1. Ca3W3N5 (P-1): r²SCAN mean Bader charge (Ca) 1.44 e, mean Bader charge (W) 1.29 e, mean Bader charge (N) -1.64 e
2. tantalum carbide Ta3C2 (P-3m1): r²SCAN mean Bader charge (Ta) 1.34 e, mean Bader charge (C) -2.01 e
3. LaIn2S4 (Cmcm): r²SCAN mean Bader charge (La) 1.92 e, mean Bader charge (In) 1.26 e, mean Bader charge (S) -1.11 e
4. C20H28CuNa2O26 (C2/m): r²SCAN+rVV10 mean Bader charge (Na) 0.90 e, mean Bader charge (Cu) 1.35 e, mean Bader charge (H) 0.57 e, mean Bader charge (C) 0.68 e, mean Bader charge (O) -1.26 e
5. K2Mn3S4 (P2/c): r²SCAN mean Bader charge (K) 0.84 e, mean Bader charge (Mn) 1.12 e, mean Bader charge (S) -1.26 e
6. Ba-Au-Bi compound BaAu3Bi (C2/m): r²SCAN+rVV10 mean Bader charge (Ba) 1.38 e, mean Bader charge (Au) -0.51 e, mean Bader charge (Bi) 0.15 e
7. Ba2N2I (C2/c): r²SCAN+rVV10 mean Bader charge (Ba) 1.32 e, mean Bader charge (N) -0.92 e, mean Bader charge (I) -0.80 e
8. RhVO4 (rhodium vanadate) (Cmcm): r²SCAN mean Bader charge (Rh) 1.53 e, mean Bader charge (V) 2.23 e, mean Bader charge (O) -0.94 e
9. potassium promethium dysprosium sulfide K3Pm2DyS6 (C2/m): r²SCAN+rVV10 mean Bader charge (K) 0.80 e, mean Bader charge (Pm) 1.95 e, mean Bader charge (Dy) 1.97 e, mean Bader charge (S) -1.38 e
10. La-Pd-Zn compound La6Pd13Zn4 (Im-3m): r²SCAN mean Bader charge (La) 1.50 e, mean Bader charge (Pd) -0.73 e, mean Bader charge (Zn) 0.13 e
11. yttrium platinum zinc germanide YPtZnGe2 (I-4m2): r²SCAN mean Bader charge (Y) 1.70 e, mean Bader charge (Pt) -1.15 e, mean Bader charge (Zn) 0.36 e, mean Bader charge (Ge) -0.46 e
12. Cr-Fe-Pd compound CrFe3Pd12 (P4/mmm): r²SCAN mean Bader charge (Cr) 1.00 e, mean Bader charge (Fe) 0.84 e, mean Bader charge (Pd) -0.29 e
13. Y-type hexaferrite Fe6ZnBaO11: r²SCAN+U mean Bader charge (Ba) 1.60 e, mean Bader charge (Zn) 1.35 e, mean Bader charge (Fe) 1.88 e, mean Bader charge (O) -1.30 e
14. yttrium palladium silicide Y5Pd4Si6 (Immm): r²SCAN mean Bader charge (Y) 1.67 e, mean Bader charge (Pd) -0.98 e, mean Bader charge (Si) -0.73 e
15. Ti3Mn5CaSr7O24 (Cm): r²SCAN+U mean Bader charge (Sr) 1.62 e, mean Bader charge (Ca) 1.64 e, mean Bader charge (Mn) 2.02 e, mean Bader charge (Ti) 2.37 e, mean Bader charge (O) -1.26 e
16. Ti-Al-Sn compound Ti12Al3Sn (Pmmm): r²SCAN mean Bader charge (Ti) 0.52 e, mean Bader charge (Al) -1.46 e, mean Bader charge (Sn) -1.85 e
17. IrPd2Pt6 (C2/m): r²SCAN mean Bader charge (Ir) 0.10 e, mean Bader charge (Pd) 0.11 e, mean Bader charge (Pt) -0.05 e
18. Ag2SbTe (Amm2): r²SCAN mean Bader charge (Ag) 0.07 e, mean Bader charge (Sb) 0.08 e, mean Bader charge (Te) -0.21 e
19. barium copper antimonide BaCu2Sb2 (I4/mmm): r²SCAN mean Bader charge (Ba) 1.29 e, mean Bader charge (Cu) -0.04 e, mean Bader charge (Sb) -0.60 e
20. potassium thallium fluoride K4TlF5 (Immm): r²SCAN mean Bader charge (K) 0.87 e, mean Bader charge (Tl) 0.81 e, mean Bader charge (F) -0.86 e
21. C2/c clinoferrosilite (ferrous metasilicate): r²SCAN+U mean Bader charge (Fe) 1.50 e, mean Bader charge (Si) 3.33 e, mean Bader charge (O) -1.61 e
22. TiSbTe4 (C2/m): r²SCAN+rVV10 mean Bader charge (Ti) 1.50 e, mean Bader charge (Sb) 0.61 e, mean Bader charge (Te) -0.53 e
23. holmium mercury oxide Ho2HgO4 (C2/m): r²SCAN mean Bader charge (Ho) 2.19 e, mean Bader charge (Hg) 0.86 e, mean Bader charge (O) -1.31 e
24. RbAuUSeS2 (Cmcm): r²SCAN+rVV10 mean Bader charge (Rb) 0.82 e, mean Bader charge (Au) -0.08 e, mean Bader charge (U) 2.04 e, mean Bader charge (Se) -0.84 e, mean Bader charge (S) -0.97 e